DFT results

| Crystal | System | Method | Remark | Result |
|---|---|---|---|---|
| alpha-quartz O2Si | Ge_Si-V_Si complex, most stable geometry for each charge state | HSE06 | depends on the cell's size; not checked against measurements | ΔE^f (q = 0, hydrostatic, ΔV/V0 = -1.5%) -26 meV; ΔE^f (q = 0, hydrostatic, ΔV/V0 = +1.5%) 31 meV; formation enthalpy change of the defect in charge state 0 with -2% equibiaxial strain in the (001) plane 153 meV; change in defect formation energy at -1% strain under uniaxial stress along [100] for charge state 0, most favorable orientation -48 meV; change in defect formation energy at +1% strain under uniaxial stress along [100] for charge state 0, most favorable orientation -119 meV |
| O vacancy plus F close to the interface between amorphous Al2O3 and β-phase Ga2O3(-201) | 1.4 angstroms inside the Al2O3 (amorphous) from interface 1 | r²SCAN | one site in one model; a lower structure may be missing; not checked against measurements | passivation reaction energy (negative if exothermic) exchanging atoms with F2 molecules (Fermi level at mid-gap of β-Ga2O3) -5.22 eV; passivation reaction energy (negative if exothermic) from HF, releasing 1/2 H2 (Fermi level at mid-gap of β-Ga2O3) -2.41 eV |